Task: estimate the r2SCAN+rVV10 result for a polar Pca2_1 HfO2(111) slab between the (0001) faces of two ruthenium electrodes shorted together (6 cation planes thick, hcp Ru strained to fit the film, abrupt single-domain model, polarization counted from cubic fluorite, with 1/2 O removed and 1/2 N added for each outermost cation at its top interface, polarized toward the top interface, at the interface that the polarization points toward) (remark: not checked against measurements).
Answer: areal number density of film Hf to electrode Ru contacts 37.9 per nm², minimum Hf(film)–Ru(electrode) interatomic distance d_min 2.69 angstrom and average Hf–Ru contact length (Hf in the film, Ru in the electrode) 3.29 angstrom